Formula & Symmetry & Functional & Remark & Result \\
\hline
MnFe$_{2}$Co$_{3}$ & P4/mmm & MEAM (force field) & - & second-order elastic constant C$_{44}$ 133.2 GPa; Poisson's ratio ν$_{H}$ in the Hill approximation 0.350; longitudinal wave speed c$_{L}$ in a polycrystal 5.931 km/s; transverse wave speed c$_{T}$ in a polycrystalline solid 2.849 km/s; Debye characteristic temperature from elastic data 421.8 K \\
TaRhRu$_{2}$ & I$\bar{4}$m2 & MACE-MPA-0 (machine-learned potential) & - & second-order elastic constant C$_{44}$ 157.5 GPa; Poisson's ratio ν$_{H}$ in the Hill approximation 0.302; longitudinal wave speed c$_{L}$ in a polycrystal 5.764 km/s; transverse wave speed c$_{T}$ in a polycrystalline solid 3.067 km/s; Debye characteristic temperature from elastic data 414.9 K \\
InAl3Sb3As & P3m1 & LDA & - & second-order elastic constant C$_{44}$ 23.61 GPa; Poisson's ratio ν$_{H}$ in the Hill approximation 0.283; Vickers hardness (empirical model) 4.277 GPa; longitudinal wave speed c$_{L}$ in a polycrystal 4.466 km/s; transverse wave speed c$_{T}$ in a polycrystalline solid 2.455 km/s; Debye characteristic temperature from elastic data 268.0 K \\
Hf2TiN2 & R-3m & HSE06 & - & second-order elastic constant C$_{44}$ 139.2 GPa; Poisson's ratio ν$_{H}$ in the Hill approximation 0.226; longitudinal wave speed c$_{L}$ in a polycrystal 6.134 km/s; transverse wave speed c$_{T}$ in a polycrystalline solid 3.648 km/s; Debye characteristic temperature from elastic data 512.6 K \\
TaW2NbP4 & P-6m2 & PET-OMat-S (machine-learned potential) & - & second-order elastic constant C$_{44}$ 184.4 GPa; Poisson's ratio ν$_{H}$ in the Hill approximation 0.234; longitudinal wave speed c$_{L}$ in a polycrystal 6.085 km/s; transverse wave speed c$_{T}$ in a polycrystalline solid 3.588 km/s; Debye characteristic temperature from elastic data 477.3 K \\
SrRhSi & P4/nmm & SevenNet-0 (machine-learned potential) & doubtful: it relaxed to a cell whose proportions differ from the given one's by over 8% & second-order elastic constant C$_{44}$ 21.74 GPa; Poisson's ratio ν$_{H}$ in the Hill approximation 0.282; longitudinal wave speed c$_{L}$ in a polycrystal 3.565 km/s; transverse wave speed c$_{T}$ in a polycrystalline solid 1.963 km/s; Debye characteristic temperature from elastic data 229.7 K \\
CuAlSnTe4 & I-4 & PBEsol & - & second-order elastic constant C$_{44}$ 22.27 GPa; Poisson's ratio ν$_{H}$ in the Hill approximation 0.256; longitudinal wave speed c$_{L}$ in a polycrystal 3.130 km/s; transverse wave speed c$_{T}$ in a polycrystalline solid 1.792 km/s; Debye characteristic temperature from elastic data 190.2 K \\
Pd5AgSe & P4/mmm & PBEsol & - & second-order elastic constant C$_{44}$ 57.49 GPa; Poisson's ratio ν$_{H}$ in the Hill approximation 0.365; longitudinal wave speed c$_{L}$ in a polycrystal 4.594 km/s; transverse wave speed c$_{T}$ in a polycrystalline solid 2.120 km/s; Debye characteristic temperature from elastic data 283.8 K \\